First-principles data

Cu [Fm-3m], Zn_Cu-C_i pair, 108-site supercell, 2.03 Å apart, sharing 4 host neighbours, C beside 5 Cu by RPBE on rescaled r²SCAN geometries (remark: not checked against measurements) -> binding energy (positive if they attract) -0.213 eV
gaseous GeCl4(NH3), name: amminetetrachlorogermanium by r²SCAN-D4//ωB97X-D3(BJ) (remark: not checked against measurements) -> vertical ionization energy 10.19 eV, vertical electron affinity 0.76 eV, adiabatic electron affinity (the anion is in loosely held pieces) 2.15 eV, anion vertical detachment energy (the anion is in loosely held pieces) 3.66 eV
oxygen interstitial (O_i) in a-In-Ga-Zn-O with In:Ga:Zn = 1:1:2, at a site where it rests at charge 0 as a peroxide ion, with O bonded to Zn at 2.01 Å, In at 2.17 Å, and O bonded to Zn at 1.97 Å, In at 2.29 Å by HISS (remark: a learned potential made the glass; not checked against measurements, and a related check on crystals missed; a single hole may be bound too weakly; one site in one model; includes a lasting rearrangement of the glass) -> effective correlation energy U -0.97 eV
gas-phase dissociative electron attachment e⁻ + Hf(OMe)4(CO) → Hf(OMe)3(CO) + OCH3⁻ by ωB97M-V//ωB97X-D3(BJ) (remark: not checked against measurements) -> thermochemical threshold energy at 0 K 3.05 eV
C2H4/β-Si3N4(0001) adsorption system with site densities of 6.0 per nm² for NH2 and 6.0 per nm² for NH, coverage 0.67 per nm², intact by rev-vdW-DF2//r²SCAN+rVV10 (remark: not checked against measurements) -> adsorption energy (negative if bound) -0.19 eV
gas-phase ion-pair formation e⁻ + As(tBu) → As⁻ + tBu⁺ + e⁻ by B2GP-PLYP-D3(BJ)//ωB97X-D3(BJ) (remark: not checked against measurements) -> thermochemical threshold energy at 0 K 8.05 eV
a-SiO_x with x = 1.5 (simulation cell: Si44O66), reaction Si-O + HF → Si-F + H-O of one molecule with one Si-O bond, mean over 3 typical bonds by r²SCAN+rVV10 (remark: this method missed its lab check on reaction energies; the glass is a bond-switching model) -> reaction energy (from the free gas and the empty glass, negative if favourable) 0.22 eV
gas-phase reaction PbEt2 → PbHEt + C2H4 by ωB97M-V//PBE0-D3(BJ) (remark: not checked against measurements) -> reaction enthalpy at 298 K 99.8 kJ/mol, Gibbs energy of reaction at 298 K and 1 bar 54 kJ/mol, Gibbs energy of reaction at 500 K and 1 bar 21 kJ/mol, Gibbs energy of reaction at 700 K and 1 bar -12 kJ/mol
P-doped 3C-SiC (F-43m) with 3.7% of the C sites substituted (1.8×10²¹ cm⁻³), periodic array of neutral dopants, at the undoped r2SCAN lattice, no spin-orbit coupling by DFT-r2SCAN (remark: the same calculation in HSE06 missed its lab check) -> calculated change in the band gap on doping (between the host-like band edges) -0.138 eV
amorphous SiO2 with 4.1 OH per nm², Si2H6 adsorbed, 1.45 nm² cell by r²SCAN+rVV10 (remark: one patch of a glass that a learned potential made; the slab has a lower form) -> change in the cell's dipole moment on adsorption (positive if its positive end points outward) 0.01 e Å, zero-point correction to the adsorption energy 0.03 eV, harmonic entropy of adsorption (250 °C, 1 bar) -136 J/(mol K)
vacuum-separated HfO2 (011) slab containing 8 cation planes and constructed from the non-centrosymmetric orthorhombic structure (space group Pca2_1), polar axis c, 1×2 cell, with 1 × (O²⁻ added on the positive face and O²⁻ taken off on the negative face) per 74 Å² cell by r²SCAN+rVV10 (remark: not checked against measurements) -> mean bond length of O bound to 2 cations (at the polarization's positive face) 2.01 Å, mean Bader charge of O bound to 2 cations (at the polarization's positive face) -1.28 e, mean bond length of O bound to 3 cations (at the polarization's positive face) 2.13 Å, mean Bader charge of O bound to 3 cations (at the polarization's positive face) -1.31 e
F-covered monoclinic HfO2(-111), 18.3 F atoms/nm², reaction Hf(hfac)* + F* + Hhfac(g) → Hf(hfac)2* + HF(g) at a top Hf atom (originally bonded to already come out onto the surface, 6.3 Å from its site, and has 6 F), in a rebuilt form of the surface, 1.31 nm² cell by RPBE//r²SCAN+rVV10 (remark: not checked against measurements; crowded by its periodic images; the surface has many rebuilt forms, and lower ones may exist; the surface is metastable, as it has a lower form) -> reaction energy of the ligand's uptake -0.13 eV
ZrN [Fm-3m], F in an interstitial position (F_i), most stable site, F next to 4 Zr and 4 N, F taken from F2 gas by DFT-r2SCAN (remark: not checked against measurements) -> solution energy (without zero-point energy) -0.25 eV, solution energy (with zero-point energy) -0.18 eV
amorphous Al2O3 on an amorphous In3GaZn2O8 substrate, O atom (bonded to 2 Zn at 1.94 to 2.11 Å and 2 In at 2.17 to 2.20 Å; 7.0 Å into the amorphous In3GaZn2O8 from the interface) in a stack by PBEsol ΔSCF on HSE06 geometries (remark: atoms' shifts narrowly missed their lab check; one small model of the interface) -> core-level O 1s binding-energy shift (relative to the mean line inside the amorphous In3GaZn2O8) -0.14 eV, initial-state part of the O 1s shift (relative to the mean line inside the amorphous In3GaZn2O8) -0.05 eV, final-state (screening) part of the O 1s shift (relative to the mean line inside the amorphous In3GaZn2O8) -0.09 eV
GaAs [F-43m], Cu_Ga at the Ga core of the 30° Shockley partial dislocation, Burgers vector 1/6⟨112⟩, line along ⟨110⟩, glide plane (111), core structure: glide set, with its core atoms paired along the line, one defect per 16.0 Å of line by dielectric-dependent r²SCAN hybrid on r²SCAN geometries (remark: the same calculation in r2SCAN missed its lab check in Si) -> binding energy to the dislocation (positive if they attract, Fermi level at mid-gap, charge 0 at the core and -2 in the bulk) 0.80 eV
gaseous AlO(OH), name: hydroxooxoaluminium by binary-encounter-Bethe (BEB) theory on Hartree-Fock orbitals with an ωB97M-V threshold (remark: not checked against measurements) -> peak total electron-impact ionization cross section 6.43 Å², electron energy at the peak of the ionization cross section 80 eV
Rh3La [P63/mmc], r2SCAN structure by r²SCAN + spin-orbit coupling -> ballistic conductance per area (across the (0001) plane) 0.408 ×10¹⁵ S/m², ballistic conductance per area (across the (10-10) plane) 0.529 ×10¹⁵ S/m², ballistic conductance per area (across the (11-20) plane) 0.552 ×10¹⁵ S/m², ballistic conductance per area (across the (10-11) plane) 0.533 ×10¹⁵ S/m²
loss of one H atom from adsorbed CH3CH(CH3)NCH2 to the Al/Co-terminated CoAl(110) surface, leaving CH3CH(CH3)NCH* and H* by harmonic transition-state theory on optB88-vdW//rev-vdW-DF2 (remark: the same calculation in rev-vdW-DF2 missed its lab check on barriers) -> log10 of the backward rate constant in s⁻¹ (300 °C, per site at unit coverages) 6.9, log10 of the reaction probability per collision from the gas (300 °C) 0.0
gas-phase dissociative ionization e⁻ + SiMe(OEt)2 → SiMe(OEt) + OEt⁺ (rearranged) + 2 e⁻ by ωB97M-V//ωB97X-D3(BJ) (remark: not checked against measurements) -> thermochemical threshold energy at 0 K 9.40 eV
hydroxylated hexagonal La2O3(0001) (10.0 OH/nm²), N atom (in C9H17N2Zr; bonded to 2 C and Zr; accepting an H bond from O; one of 2 alike) of the adsorbed product of the step O-H* + ZrCp(NMe2)3 → O-Zr(C5H5)(NMe2)2* + HNMe2, coverage 0.83 per nm² by PBEsol ΔSCF on r²SCAN+rVV10 geometries (remark: not checked against measurements; one of several forms of this termination; the surface is metastable, as it has a lower form; the product may have lower forms; a little less sure, as it converged slowly) -> core-level N 1s binding-energy shift (relative to N bonded to 2 C and Zr in gaseous ZrCp(NMe2)3) -1.87 eV
silicon (amorphous, hydrogenated, 10 at.% H, cell formula H12Si108), reaction Si-Si + H2O → Si-OH + H-Si of one molecule with one Si-Si bond, at one 2.37 Å bond picked as typical, with the attacked Si bonded to 4 Si, and the leaving Si to 4 Si at angles of 90°, 96° and 116° to the bond by r²SCAN on r²SCAN+rVV10 geometries (remark: not checked against measurements; a learned potential made the glass; some cells of the glass have a lower form) -> energy of the molecule beside the bond before it reacts (relative to the free gas and the empty glass) 1.62 eV
gaseous LaCl3(SMe2), name: trichloro(dimethyl sulfide)lanthanum by ωB97M-V//ωB97X-D3(BJ) (remark: not checked against measurements) -> vertical ionization energy 10.34 eV, adiabatic ionization energy 8.91 eV, vertical electron affinity 0.16 eV, adiabatic electron affinity 0.72 eV, anion vertical detachment energy 1.11 eV
interstitial K in amorphous Y2O3, charge +1, Fermi level at mid-gap, mean over cells' lowest sites by DFT-r2SCAN (remark: not checked against measurements; a learned potential made the glass; the glass settled further in some cells) -> solution energy (against bulk K) -0.69 eV, solution energy (against a free K atom) -1.54 eV
2×1-reconstructed Si(100) slab with both atoms of every dimer singly F-terminated, C atom (in CH3; bonded to 3 H, and to Si of the surface) of reacted InMe3 (split into C2H6FIn (with F from the slab, with no bond to the surface) and CH3 (on Si)), coverage 0.85 per nm² by r²SCAN ΔSCF on r²SCAN+rVV10 geometries (remark: not checked against measurements; other products may be lower) -> core-level C 1s binding-energy shift (relative to C bonded to 3 H and In in gaseous InMe3) 0.74 eV, initial-state part of the C 1s shift (relative to C bonded to 3 H and In in gaseous InMe3) 2.20 eV, final-state (screening) part of the C 1s shift (relative to C bonded to 3 H and In in gaseous InMe3) -1.46 eV
gaseous TaCl5(py), name: pentachloro(pyridine)tantalum by ωB97M-V//ωB97X-D3(BJ) (remark: not checked against measurements) -> vertical ionization energy 10.38 eV, adiabatic ionization energy 9.47 eV, vertical electron affinity 2.03 eV, adiabatic electron affinity 2.36 eV, anion vertical detachment energy 2.61 eV
clean Si(001)-(2×1) apart from the reaction site, reaction SiH2* → SiH* + H* (decomposition of an adsorbed fragment; the group's H moves to a surface Si atom that is two bonds from its site) bridging the two atoms of one dimer (Ge and Ge), 2.36 nm² cell by transition-state theory on rev-vdW-DF2//r²SCAN+rVV10 (remark: r2SCAN+rVV10 missed its lab check on barriers; the path was followed in a higher electronic state) -> log10 of the rate constant of crossing the barrier in s⁻¹ (400 °C) 6.7, log10 of the rate constant of crossing the barrier in s⁻¹ (600 °C) 8.1, log10 of the rate constant of crossing the barrier in s⁻¹ (800 °C) 9.0, log10 of the rate constant of crossing the barrier in s⁻¹ (1000 °C) 9.6
SiC [P63mc], substitutional Se on the Si site at the (4,2) single Shockley stacking fault on the (0001) plane, 6H polytype, Zhdanov numbers counted towards the Si face, charge 0 by HSE06 on r²SCAN geometries (remark: not checked against measurements; a lower structure may be missing) -> segregation energy (on the site nearest the fault plane, negative if bound) 0.110 eV, segregation energy (on the lowest site near the fault, negative if bound) 0.012 eV
amorphous InGaZnO4 with 6.9 OH groups/nm², In atom (in C5H8InO3; bonded to 3 O, and to 2 O of the surface) of the adsorbed product of the step O-In(acac)2* + H2O → O-In(OH)(acac)* + Hacac (earlier: In(acac)3 binds at O-H and loses acac as Hacac), coverage 0.86 per nm² by r²SCAN ΔSCF on r²SCAN+rVV10 geometries (remark: its lab check passed, but had no case like this; one small patch, and a learned potential made the glass; the surface is metastable, as it has a lower form; its calibration, in a metal, may not carry over; the product may have lower forms) -> core-level In 3d5/2 binding energy (from the vacuum level of the adsorbate-free surface, calibrated to one measured line) 449.63 eV
gas-phase reaction Hf(NMe2)3(StBu) → Hf(NMe2)3(SH) + Me2C=CH2 by ωB97M(2)//PBE0-D3(BJ) (remark: not checked against measurements) -> activation enthalpy at 298 K (one step) 228.8 kJ/mol
an O vacancy with added Cl near the interface of amorphous Al2O3 on amorphous InGa3Zn2O8, 0.3 Å into the amorphous InGa3Zn2O8 from interface 1 by DFT-HSE06 (remark: one site in one model; includes a wider rearrangement of the stack; a lower structure may be missing; not checked against measurements) -> passivation reaction energy (negative if exothermic) exchanging atoms with Cl2 molecules (Fermi level at mid-gap of amorphous InGa3Zn2O8) 0.33 eV, passivation reaction energy (negative if exothermic) from HCl, releasing 1/2 H2 (Fermi level at mid-gap of amorphous InGa3Zn2O8) 1.31 eV
RhCl(CO)2* + AlH3* → AlH3Cl* + Rh(CO)2* on Rh(111) by harmonic transition-state theory on r²SCAN+rVV10//rev-vdW-DF2 (remark: the same calculation in rev-vdW-DF2 missed its lab check on barriers; the slab's lower magnetic state isn't used) -> log10 of the forward rate constant in s⁻¹ (200 °C, per site at unit coverages) 6.5, log10 of the forward rate constant in s⁻¹ (300 °C, per site at unit coverages) 7.4, log10 of the forward rate constant in s⁻¹ (400 °C, per site at unit coverages) 8.1, log10 of the backward rate constant in s⁻¹ (300 °C, per site at unit coverages) -0.8
L12 Rh3Nb, r2SCAN structure by LAK -> mean Fermi velocity 6.45 ×10⁵ m/s